DFT results

SrSi7P10 (space group P1), Li_Sr center, in the growth that favours it most
functional: r2SCAN with HSE06 band edges
formation energy with Fermi level at valence band top (charge +1): 1.10 eV
formation energy with Fermi level at valence band top (charge 0): 1.33 eV
formation energy with Fermi level at valence band top (charge -1): 1.81 eV

rutile stannic oxide (space group P42/mnm), V_O center, in the growth that favours it most
functional: r2SCAN with HSE06 band edges
formation energy with Fermi level at valence band top (charge +2): -2.87 eV

ordered BaSe0.8S0.2 (space group Immm), V_Se center, site 4j at 0.5 0 0.3, in the growth that favours it most
functional: r2SCAN+rVV10 with HSE06 band edges
remark: further charges may be stable
formation energy with Fermi level at valence band top (charge +2): -3.89 eV
formation energy with Fermi level at valence band top (charge +1): -2.34 eV
formation energy with Fermi level at valence band top (charge 0): 0.43 eV

LaZn3As3 (space group Pnma), interstitial La, in the growth that favours it most
functional: r2SCAN with HSE06 band edges
remark: further charges may be stable
formation energy with Fermi level at valence band top (charge +3): 2.44 eV
formation energy with Fermi level at valence band top (charge +2): 2.83 eV
formation energy with Fermi level at valence band top (charge +1): 3.25 eV
formation energy with Fermi level at valence band top (charge 0): 3.69 eV